Calculated properties

| Crystal | Symmetry | Theory | Result |
|---|---|---|---|
| Zn(NO3)2·2H2O | P21/c, monoclinic | r2SCAN+rVV10 | hole density of states mass 3.4 m_e; effective density of valence states at 300 K 1.6e+20 per cm³; distance to the next valence band 0.19 eV |
| C4H12CoN2O6S2 | P21/c | r2SCAN+rVV10 | electrons per atom (filled shells, N 2p) 3.9; band centre from the valence band top (filled shells, N 2p) -5.85 eV; electrons per atom (filled shells, H 1s) 0.6; band centre from the valence band top (filled shells, H 1s) -6.22 eV; electrons per atom (filled shells, Co 3d) 7.2; band centre from the valence band top (filled shells, Co 3d) -1.79 eV |
| Na3Ca2PdO6 | C2/m, monoclinic | r2SCAN | nearest neighbours (Pd–O) 2.01 Å; nearest neighbours (Ca–O) 2.32 Å; nearest neighbours (Na–O) 2.33 Å |
| dibarium trisilicate | P21, monoclinic | HSE06 | computed least direct gap 6.28 eV; computed band gap with spin-orbit coupling 6.28 eV |